First-principles data

We ran DFT-r2SCAN on Zn_Al in Mo3Al intermetallic (space group Pm-3n) (rich limits set by the pure elements or spontaneous vacancies, ignoring other compounds) (remark: not checked against measurements) and found that its defect formation energy of dissolved Zn, Mo-rich chemical potentials, bulk Zn reference is -0.05 eV and its defect formation energy of dissolved Zn, Al-rich chemical potentials, bulk Zn reference is 0.97 eV.
When Mo_Os in OsAl intermetallic (space group Pm-3m) (rich limits set by the pure elements or spontaneous vacancies, ignoring other compounds) is calculated with RPBE on r2SCAN geometries (remark: not checked against measurements), the defect formation energy of dissolved Mo, Os-rich chemical potentials, bulk Mo reference is 0.76 eV and the defect formation energy of dissolved Mo, Al-rich chemical potentials, bulk Mo reference is 0.04 eV.
We ran DFT-r2SCAN on interstitial Ti in a-SiCN:H with 21 at.% H (charge +2, Fermi level at mid-gap, mean over cells' lowest sites) (remark: not checked against measurements; the glass is a bond-switching model; the guest binds to a flaw of the glass in some cells) and found that its solution energy relative to bulk Ti is -0.96 eV and its solution energy relative to a free Ti atom is -5.60 eV.
We ran r2SCAN+rVV10 on r2SCAN geometries on an excess La atom in non-crystalline GeO2 (charge +2, Fermi level at mid-gap, mean over cells' lowest sites) (remark: not checked against measurements; a learned potential made the glass; an electronic state is unsure) and found that its solution energy relative to bulk La is -5.73 eV and its solution energy relative to a free La atom is -9.95 eV.
We ran optB86b-vdW on r2SCAN geometries on Au_Mo in molybdenum mononitride (space group Pnma) (rich limits set by the pure elements or spontaneous vacancies, ignoring other compounds) (remark: not checked against measurements; the perfect host can distort, which makes this less sure) and found that its defect formation energy of dissolved Au, Mo-rich chemical potentials, bulk Au reference is 4.84 eV and its defect formation energy of dissolved Au, N-rich chemical potentials, bulk Au reference is 3.77 eV.
We ran RPBE on r2SCAN geometries on Y_Ti in titanium disilicide (space group Cmcm) (remark: not checked against measurements) and found that its dissolution energy of Y with elemental bulk Y and Ti as reference states is 1.08 eV.
We ran r2SCAN+rVV10 on rescaled r2SCAN geometries on phosphorus trapped by the ruthenium vacancy in ruthenium dioxide (space group P42/mnm) (P next to 6 O, including the vacancy's formation, P taken from PH3 with release of H2, removed Ru referred to the pure element) (remark: not checked against measurements; run without spin, though r2SCAN would give the crystal moments) and found that its solution energy without ZPE correction is -2.12 eV and its solution energy E_sol with r²SCAN ZPE is -2.28 eV.
We ran r2SCAN+rVV10 on one He atom in a-GeSe (at one cell's lowest site, centred 3.56 Å from the nearest atom of the undisturbed glass, closest contact He to Se 3.56 Å) (remark: not checked against measurements; a learned potential made the glass) and found that its dissolution energy (referenced to the free gas, negative if favorable) is -0.03 eV and its solution-energy zero-point correction ΔE_ZPE is 0.02 eV.
We ran optB86b-vdW on r2SCAN geometries on Cr_Si in nickel disilicide (space group Fm-3m) (remark: not checked against measurements) and found that its dissolution energy of Cr with elemental bulk Cr and Si as reference states is 0.49 eV.
We ran HSE06 on r2SCAN geometries on an extra Ag atom in silicon-rich hydrogenated amorphous silicon nitride (SiN:H) with 13% H (charge +1, Fermi level at mid-gap, mean over cells' lowest sites) (remark: not checked against measurements; the glass is a bond-switching model) and found that its solution energy relative to a free Ag atom is -0.61 eV.
We ran PBEsol on r2SCAN geometries on Zr_Sc in scandium trialuminide (space group Pm-3m) (rich limits set by the pure elements or spontaneous vacancies, ignoring other compounds) (remark: not checked against measurements) and found that its defect formation energy of dissolved Zr, Al-rich chemical potentials, bulk Zr reference is -2.00 eV and its defect formation energy of dissolved Zr, Sc-rich chemical potentials, bulk Zr reference is -0.11 eV.
We ran PBEsol on r2SCAN geometries on Mo_Ir in iridium monosilicide (space group Pnma) (remark: not checked against measurements) and found that its dissolution energy of Mo with elemental bulk Mo and Ir as reference states is 1.37 eV.